Calculated properties

When the reaction CHCHCCH* → CHCCHC* + H* on Ru(10-15) is calculated with harmonic transition-state theory on rev-vdW-DF2 (remark: this method missed its lab check on barriers), the 200 °C forward rate constant, log10(k/s⁻¹) is 10.5, the 300 °C forward rate constant, log10(k/s⁻¹) is 11.0, the 400 °C forward rate constant, log10(k/s⁻¹) is 11.4 and the log10 of the backward rate constant in site⁻¹ s⁻¹ at 300 °C and unit coverages is 8.4.
When the reaction Si(CH3)3* → Si(CH3)2* + CH3* on Mo(110) is calculated with harmonic transition-state theory on RPBE//rev-vdW-DF2, the 200 °C forward rate constant, log10(k/s⁻¹) is 6.7, the 300 °C forward rate constant, log10(k/s⁻¹) is 7.7, the 400 °C forward rate constant, log10(k/s⁻¹) is 8.5 and the log10 of the backward rate constant in site⁻¹ s⁻¹ at 300 °C and unit coverages is 4.1.